Simulation summary

| compound | symmetry | method | K [GPa] | shear modulus G [GPa] | Young's modulus E [GPa] | measured |
|---|---|---|---|---|---|---|
| Sr2Y5As5 | I4/mmm | r2SCAN+rVV10 | 51 | 32 | 80 | - |
| K2TiH6 | P-62m | r2SCAN+rVV10 | 43 | 29 | 71 | - |
| Hg3Te2I2 | C2 | r2SCAN+rVV10 | 19 | 7 | 18 | - |
| PaRuSn | Pnma | DFT (r2SCAN) | 96 | 34 | 91 | - |
| RbCdF3 | R-3 | DFT (r2SCAN) | 40 | 12 | 32 | RbCdF3 (cubic perovskite, Pm-3m): bulk modulus 61.4 GPa (298 K, adiabatic, from single-crystal elastic constants, ultrasonic pulse); RbCdF3 (perovskite (cubic), Pm-3m): shear modulus 25.7 GPa (298 K, Hill average from single-crystal constants, ultrasonic pulse) |
| MoReB2 | I41md | DFT (r2SCAN) | 348 | 151 | 396 | - |
| TiAl | Cmcm | DFT (r2SCAN) | 122 | 65 | 166 | TiAl (P4/mmm): shear modulus 61.6 GPa (single crystal, unrelaxed, resolved on {111}<11-2> slip system, from measured elastic constants); TiAl (γ, P4/mmm): bulk modulus 111 GPa, Young's modulus 185 GPa (298 K) |
| Sr2RhH4 | I4/mmm | DFT (r2SCAN) | 42 | 23 | 59 | - |
| CsRbI3 | Cm | r2SCAN+rVV10 | 11 | 6 | 14 | - |
| RbIn(OH)4 | C2 | DFT (r2SCAN) | 33 | 16 | 41 | - |
| Li6Cu8Zn15 | R-3m | DFT (r2SCAN) | 94 | 41 | 107 | - |
| Hg2CdTe2I2 | I212121 | r2SCAN+rVV10 | 18 | 7 | 18 | - |
| Tc2Os7C | P-6m2 | DFT (r2SCAN) | 412 | 255 | 633 | - |
| TaRe | Pm-3m | DFT (r2SCAN) | 299 | 160 | 407 | - |
| ScZr3Cd4 | I4/mmm | DFT-PBE | 87 | 26 | 72 | - |
| MgPd2Sn | Fm-3m | DFT (r2SCAN) | 127 | 40 | 109 | - |
| CsLuO2 | I-42d | DFT (r2SCAN) | 45 | 16 | 43 | - |
| BaZn2Ge2O7 | Cmcm | DFT (r2SCAN) | 90 | 25 | 69 | - |
| SrSiF6 | R-3m | DFT (r2SCAN) | 71 | 32 | 83 | - |
| NbP3O10 | P21/c | DFT (r2SCAN) | 35 | 23 | 57 | - |
| marcasite-type RuP2 | - | DFT (r2SCAN) | 200 | 153 | 365 | - |
| Ti2Mo3Si3 | P1 | r2SCAN+rVV10 | 217 | 127 | 319 | - |
| MgBeCl4 | I-4 | r2SCAN+rVV10 | 15 | 8 | 21 | - |
| PdPb2 | Fm-3m | DFT (r2SCAN) | 71 | 15 | 42 | - |